First-principles data

[TASK on r²SCAN geometries] InN (space group P63mc) with 1.39% Sn occupancy of the In sites (4.5×10²⁰ Sn atoms per cm³), periodic array of neutral dopants, at the undoped r2SCAN lattice, no spin-orbit coupling (remark: not checked against measurements): E_F − E_C (rigid-band approximation, undoped host at the same electron concentration) = 1.173 eV, rigid-band density of states at the Fermi level of the undoped host at the same electron concentration = 9.7e+20 per eV per cm³
[LAK on r²SCAN geometries] α-Ga2O3 (R-3c) doped with Nb on 1.56% of the Ga sites (6.5×10²⁰ cm⁻³), periodic array of neutral dopants, at the undoped r2SCAN lattice, no spin-orbit coupling (remark: not checked against measurements; dopant states pin the Fermi level, so the carrier count is an estimate): electron Fermi energy referenced to the conduction band edge = 0.098 eV
[DFT (r2SCAN)] Br-doped cubic ZnS (F-43m) with 6.25% of the S sites substituted (1.6×10²¹ cm⁻³), periodic array of neutral dopants, at the undoped r2SCAN lattice, no spin-orbit coupling (remark: not checked against measurements): E_F − E_C (rigid-band approximation, undoped host at the same electron concentration) = 1.178 eV, rigid-band density of states at the Fermi level of the undoped host at the same electron concentration = 8.2e+21 per eV per cm³
[TASK on r²SCAN geometries] InAlP2 (P-4m2) at a substitutional Si doping level of 1.4×10²¹/cm³ (12.5% of Al positions), ordered alloy, periodic array of neutral dopants, at the undoped r2SCAN lattice, no spin-orbit coupling (remark: not checked against measurements; the Fermi level is uncertain; the sampled k-points may miss some valleys): electron Fermi energy referenced to the conduction band edge = 0.214 eV
[DFT (r2SCAN)] anatase TiO2 (I41/amd) with Cl/(Cl+O) = 3.12% (1.8×10²¹ cm⁻³), periodic array of neutral dopants, at the undoped r2SCAN lattice, site symmetry m, no spin-orbit coupling (remark: not checked against measurements): Fermi energy above the conduction band edge for jellium doping of the pure host to the same electron density = 0.450 eV
[LAK on r²SCAN geometries] MgZnO2 in space group Pmc2₁ with 1.56% H substitution on the O sublattice, 6.6×10²⁰ cm⁻³, ordered alloy, periodic array of neutral dopants, site beside 2 Mg and 2 Zn, at the undoped r2SCAN lattice, site symmetry m, no spin-orbit coupling (remark: not checked against measurements; another form is close in energy, and other methods may prefer it; the Fermi level is uncertain): electron Fermi energy referenced to the conduction band edge = 0.622 eV
[DFT (r2SCAN)] substitutionally Br-doped w-CdS (P6₃mc), Br_S at 1.39% site fraction of the S sublattice, 2.8×10²⁰ cm⁻³, periodic array of neutral dopants, at the undoped r2SCAN+rVV10 lattice, no spin-orbit coupling (remark: not checked against measurements): Fermi energy above the conduction band edge for jellium doping of the pure host to the same electron density = 0.680 eV
[DFT (r2SCAN)] InSb (space group F-43m) doped with 2.3×10²⁰ cm⁻³ S occupying 1.56% of the Sb sublattice, periodic array of neutral dopants, at the undoped r2SCAN+rVV10 lattice, no spin-orbit coupling (remark: not checked against measurements; the band is ill-defined at some k-points; the Fermi level is uncertain; the sampled k-points may miss some valleys): electron Fermi energy referenced to the conduction band edge = 0.922 eV
[LAK on r²SCAN geometries] InSb (space group F-43m) doped with 9.0×10²⁰ cm⁻³ S occupying 6.25% of the Sb sublattice, periodic array of neutral dopants, at the undoped r2SCAN+rVV10 lattice, no spin-orbit coupling (remark: not checked against measurements): E_F − E_C (rigid-band approximation, undoped host at the same electron concentration) = 0.999 eV, rigid-band density of states at the Fermi level of the undoped host at the same electron concentration = 4.1e+21 per eV per cm³